First-principles data

Crystal & Space group & Case & Theory & Remark & Result \\
\hline
orthorhombic CsBrF$_{2}$ & Pnnm, #58 & - & PBEsol+D3 & doubtful: it relaxed to a cell whose proportions differ from the given one's by over 8% & calculated smallest direct gap 3.183 eV \\
Sc3ZnAl2 & P4/mmm & +3% biaxial strain in the (110) plane & r2SCAN meta-GGA & - & strain perpendicular to the (110) plane -1.159 % \\
orthorhombic Ca$_{2}$ZnSi & Amm2, #38 & - & HSE06 hybrid DFT & - & calculated E$_{gap}$ 0.00 eV \\
trigonal AlBPSb & P3m1, #156 & ε$_{biax}$ = +1% in the (0001) plane & DFT (PBEsol) & - & energy relative to the unstrained structure 2.567 meV/atom; mean biaxial stress (tension positive) 2.119 GPa \\
BaFe2O6 & P-31m & - & MGGAC & not the ground state & reciprocal of the direction-averaged inverse hole effective mass 0.907 m₀; largest atomic spin magnetic moment 2.507 μ_B \\
monoclinic In$_{2}$Ga$_{2}$Te$_{3}$Se$_{3}$ & Cm, #8 & - & PBEsol+D3(BJ) & doubtful: the gap is so narrow that the bands may be inverted & average electron effective mass 0.09 m₀ \\
alpha-MgCl$_{2}$ & R$\bar{3}$m, #166 & - & rev-vdW-DF2 & without LO-TO splitting & highest phonon wavenumber at q = 0 (without LO–TO splitting) 343 cm⁻¹ \\
hexagonal Mg$_{3}$Pt$_{2}$ZnGa$_{3}$ & P$\bar{6}$2m, #189 & - & PET-MAD-S 1.6 (machine-learned potential) & - & E$_{f}$ -0.56 eV per atom \\